Compound  Symmetry  Functional  Real permittivity ε′ at 633 nm  Absorptive part ε_2 of the complex permittivity for 633 nm light
YCu2AgP2  P-3m1  r2SCAN  6.4  20
Y2Ni3IrP4  P-4m2  r2SCAN  6.3  18
Sr3Ag2Au3  Cmcm  r2SCAN  -5.3  14
Nb2AuB2  Cmmm  r2SCAN  3.5  20
La4As3O4  Amm2  r2SCAN  6.1  4.1
Y3RuIn5  P-62m  r2SCAN  6.8  19
Hf3TiPt4  Pm  r2SCAN  5.5  21
CaCoB  P4/nmm  r2SCAN+rVV10  0.40  9.6
NiCuZn4  C2/m  r2SCAN  -5.4  11
ZrNb2Mo  Immm  r2SCAN  -4.1  26
Ta4GeC2As  P-6m2  r2SCAN  -2.5  28
Sr3Au4Sb4  Immm  r2SCAN+rVV10  5.7  16
NbVMo2  Fm-3m  r2SCAN  -0.19  28
TiRhCu  C2/c  r2SCAN  13  29
HfIr3Zn2  Cmmm  r2SCAN  5.9  17
LaZnIn2  Cmcm  r2SCAN  0.26  28
Mg3Pd2Sn  P4/mmm  r2SCAN  -22  16
Rh5Sb  Cmmm  r2SCAN  -14  30
La4Pd12Si  Im-3m  r2SCAN  9.5  14
Sc4PtGeO  Cmcm  r2SCAN  5.2  17
Sc4SiPSe2  P2/m  r2SCAN  5.8  13
Ca2Pd2ZnGa  Ibam  r2SCAN  -8.5  11
ScCoNiP2  I-4m2  r2SCAN  -0.55  21
CuAsTe  Pnma  r2SCAN  9.7  12